Calculated properties

[r2SCAN + SOC] erbium oxysulfide (space group P-3m1), electron transport: Seebeck coefficient (1e+18 cm⁻³ doping, 300 K) = -499 μV/K, Seebeck coefficient (1e+19 cm⁻³ doping, 300 K) = -303 μV/K, Seebeck coefficient (1e+20 cm⁻³ doping, 300 K) = -128 μV/K, Seebeck coefficient (1e+21 cm⁻³ doping, 300 K) = -40 μV/K